Crystal & Space group & Case & Theory & Remark & Result & experimental value \\
\hline
tetragonal Ti$_{3}$SiO$_{8}$ & P-4m2, tetragonal & hydrogen on the oxygen site (HO) (next to 2 Ti), 1 in every 16 substituted & DFT-PBE & - & theoretical widest DOS gap near the Fermi level E$_{F}$ 3.230 eV; theoretical occupied-unoccupied gap 0.000 eV & - \\
TiSnS4 & P2/m & neutral Sn vacancy, 24-atom cell, from the pure elements & DFT-PBE & doubtful: it includes the strain energy of another functional's geometry & formation energy E$_{f}$ 2.5 eV & - \\
trigonal SrMn$_{2}$P$_{2}$ & P-3m1, trigonal & neutral phosphorus vacancy (VP), supercell size: 30 atoms, reference: pure elements & PET-OMat-S (machine-learned potential) & - & formation energy E$_{f}$ 3.9 eV & - \\
L12 MnNi$_{3}$ & - & (111) surface, 4.0 Å slab & DFT (LDA) & - & vacuum work function 4.8 eV & - \\
trigonal In$_{3}$PAs$_{2}$ & P3m1, trigonal & - & DFT-PBEsol & - & a 4.248 Å; cell parameter along the c axis 10.41 Å; crystal density 5.360 g/cc; average nearest-neighbour interatomic distance 2.586 Å; shortest interatomic distance 2.546 Å & - \\
2H-niobium(IV) selenide & - & two-dimensional structure, layer number N = 1 & DFT (LDA) & - & DOS near E$_{F}$ (about ±0.2 eV) 0.881 states/eV per atom & - \\
cubic SiC$_{2}$N$_{4}$ & Pn-3m, cubic & - & WC & - & E$_{f}$ -0.2 eV atom⁻¹ & - \\
epsilon-gallium monoselenide & - & two-dimensional structure, layer number N = 1 & PET-OMat-S+D3(BJ) (machine-learned potential) & - & energy of cleavage 0.3 J m-2 & - \\
AlCu & - & (100) slab, approximately 9 Å thick, with Ti on the outermost Al sites & DFT-r2SCAN & - & vacuum work function 3.7 eV & - \\
hexagonal ThRhGa & P-62m, hexagonal & (10-10) surface, 6.1 Å slab & DFT-r2SCAN & - & theoretical bandgap 0.0 eV & - \\
rock-salt magnesium monoxide & - & (110) surface, 6.0 Å slab & DFT (LDA) & doubtful: it includes the strain energy of another functional's geometry & surface energy γ 2.6 J m-2 & MgO (Fm-3m): mean surface energy = 1 J/m² (298 K, in vacuum or inert gas) \\
monoclinic ordered Mg$_{0.75}$Hg$_{0.25}$F$_{2}$ & P2/m, monoclinic & - & HSE06@PBE & - & theoretical bandgap 4.8 eV & - \\